First-principles data

crystal & space group & method & result \\
\hline
rhombohedral RuNi & R-3m & DFT-r2SCAN & ρ 10.90 g/cm³; ⟨d_NN⟩ 2.564 angstrom; cell parameter a 2.599 angstrom; lattice parameter c 12.48 angstrom; average distance from the Ru site to its 12 nearest neighbors 2.582 angstrom \\
trigonal ZnCd2Te3 & P3m1 & DFT-r2SCAN & ρ 5.648 g/cm³; ⟨d_NN⟩ 2.743 angstrom; cell parameter a 4.526 angstrom; lattice parameter c 22.31 angstrom; average distance from the Zn site to its 4 nearest neighbors 2.707 angstrom \\
tetragonal ZrAuSn2 & P4/mmm & DFT-r2SCAN & ρ 10.26 g/cm³; ⟨d_NN⟩ 3.059 angstrom; cell parameter a 4.577 angstrom; lattice parameter c 4.059 angstrom; average distance from the Sn site to its 12 nearest neighbors 3.118 angstrom \\
tetragonal MnCo5Pd2 & I4/mmm & DFT-r2SCAN & ρ 9.368 g/cm³; ⟨d_NN⟩ 2.599 angstrom; cell parameter a 5.198 angstrom; lattice parameter c 7.380 angstrom; average distance from the Pd site to its 12 nearest neighbors 2.602 angstrom \\
rhombohedral Sc2Cu3In2 & R-3m & DFT-r2SCAN & ρ 6.616 g/cm³; ⟨d_NN⟩ 2.716 angstrom; cell parameter a 4.526 angstrom; lattice parameter c 21.65 angstrom; mean first-shell distance at the Cu site 2.886 angstrom \\
orthorhombic SnPbGe2 & Pmc2_1 & DFT-PBEsol & ρ 6.524 g/cm³; ⟨d_NN⟩ 2.667 angstrom; cell parameter a 4.375 angstrom; lattice parameter b 7.599 angstrom; lattice parameter c 7.214 angstrom; average distance from the Pb site to its 4 nearest neighbors 2.725 angstrom \\
HgZn4S4Se & R3m & DFT-r2SCAN & ρ 5.221 g/cm³; ⟨d_NN⟩ 2.366 angstrom; cell parameter a 3.890 angstrom; lattice parameter c 48.74 angstrom; average distance from the Hg site to its 4 nearest neighbors 2.586 angstrom \\
tetragonal ordered SrSe0.5Te0.5 & P4/nmm & DFT-r2SCAN & ρ 3.980 g/cm³; ⟨d_NN⟩ 3.012 angstrom; cell parameter a 5.408 angstrom; lattice parameter c 10.89 angstrom; average distance from the Se site to its 5 nearest neighbors 2.936 angstrom \\